TaMoS₄ (space group P-6m2), biaxial ε∥ = -2%, (0001) plane
functional: PBE+D3(BJ)
lattice constant a: 3.163 Å
lattice constant c: 12.06 Å
density: 6.440 g/cm³
mean distance to the nearest neighbour: 2.420 Å
shortest distance from Ta to its first shell of neighbours: 2.439 Å
longest distance from Ta to its first shell of neighbours: 2.439 Å

SnGe₂O₆ (space group C222)
functional: SevenNet-0 (machine-learned potential)
remark: without LO-TO splitting
top optical phonon: 964 cm⁻¹

NbSn₂S₆ (space group P-3m1), under 3 GPa pressure
functional: rev-vdW-DF2
density of states within about 0.2 eV of the Fermi level: 0.257 states/eV per atom

Au2CuSn3 (space group C2/m)
functional: PBE
volume: 22 Å³ per atom

indium antimonide, with the lattice vectors of GaSb
functional: LDA
bulk modulus: 108 GPa
experimental value: unstrained InSb (phase not stated): bulk modulus = 47.9 GPa (77.6 K, from single-crystal elastic constants)

hcp palladium (space group P6₃/mmc)
functional: r²SCAN
density of states within about 0.2 eV of the Fermi level: 2.189 states/eV per atom
mean Fermi velocity: 2.601 10⁵ m/s

NbAu₂ (space group P6/mmm), under 3 GPa pressure
functional: rSCAN
remark: doubtful
mean Fermi velocity: 6.428 10⁵ m/s

TiNbC₂ (space group R-3m)
functional: r²SCAN
density of states within about 0.2 eV of the Fermi level: 0.298 states/eV per atom
mean Fermi velocity: 6.620 10⁵ m/s